First-principles data

According to r²SCAN, Rb4KH5 (space group R-3m) (-3% biaxial strain in the (0001) plane, other dimensions held) has a static dielectric constant ε$_{0}$ of 6.8.

At the r²SCAN level, MoAl$_{2}$ (space group Cmmm) shows a mean atomic volume of 15.0 Å^3/atom.

At the GGA-PBEsol level, Ag2CuSbSe4 (space group I-4) shows a min. optical phonon freq. at Γ (imag. as negative) of 21.26 cm⁻¹, a directionally averaged lattice thermal conductivity κ$_{L}$ at room temperature of 0.611 W/m-K, a lattice thermal conductivity κ$_{⊥}$ (normal to c) at room temperature of 0.649 W/m-K, a lattice contribution to the c-axis thermal conductivity at room temperature of 0.536 W/m-K and an isotopically pure lattice thermal conductivity κ$_{pure}$ at room temperature, averaged over x, y and z of 0.612 W/m-K.

According to GGA-PBEsol, Hg$_{6}$Se$_{2}$Te$_{3}$S (space group C2) has a mass per unit volume of 9.250 g/cm³.

According to rev-vdW-DF2, In$_{2}$IClBr$_{4}$ (space group P1) has a mean atomic volume of 33.0 Å^3/atom.

At the WC level, HgRhNiIn (space group F$\bar{4}$3m) shows a formation enthalpy of -0.14 eV/atom.

At the r2SCAN+rVV10 level, WCo$_{3}$Al$_{2}$ (space group P4/mmm) (under biaxial strain of +0.75% in the (001) plane) shows an average DOS within approximately ±0.2 eV of the Fermi level of 0.411 states/eV per atom, a strain energy of 1.847 meV per atom and an average in-plane normal stress (+ tensile, − compressive) of 3.243 GPa.

According to TASK, Zr$_{3}$TiO$_{8}$ (space group P$\bar{4}$3m) (under biaxial strain of -1.6% in the (001) plane) has a calculated band gap of 4.29 eV.

At the HSEsol level, NiAlGe (space group F$\bar{4}$3m) shows an average DOS within approximately ±0.2 eV of the Fermi level of 0.266 states/eV per atom and an average electron speed at the Fermi level of 11.33 10⁵ m/s.

According to MACE-MPA-0+D3(BJ) (machine-learned potential), InAlO$_{3}$ (space group C2/m) has a formation enthalpy of -2.43 eV/atom.

According to HSE, PtGeS (space group Pca2$_{1}$) (remark: doubtful: it includes the strain energy of another functional's geometry) has a formation enthalpy of -0.72 eV/atom.

At the r²SCAN level, barium zincate (BaZnO$_{2}$) (space group P3$_{1}$21) (-2.4% [0001] uniaxial strain) shows a strain energy of 2.808 meV per atom and a longitudinal stress in uniaxial tension (+) or compression (−) of -2.228 GPa.